Formula & Space group & Method & Relative energy E_rel (reference: P43212 structure) [meV/atom] \\
\hline
4H-germanium & - & GFN1-xTB (tight binding) & -145.5 \\
SiO2 (silica) & I41/amd, #141 & DFT (PBEsol) & 120.6 \\